Simulation summary

Bi1 Br11 (No. 2) by r²SCAN+rVV10 -> volume 35.9 Å³/atom
Co2 F3 O1 (No. 12) by r²SCAN+U -> volume 11.0 Å³/atom
Fe2IrO6 (Pnnm) by r²SCAN+U -> volume 11.2 Å³/atom
Br5 Ce4 Rh1 (No. 12) by r²SCAN+U -> volume 32.2 Å³/atom